DFT results

LaOF(101) covered by AgAlSe2(101), fit 2
functional: r²SCAN+rVV10 with HSE06 band edges
Ev(film) - Ev(substrate): 1.26 eV
Ec(film) - Ec(substrate): -2.82 eV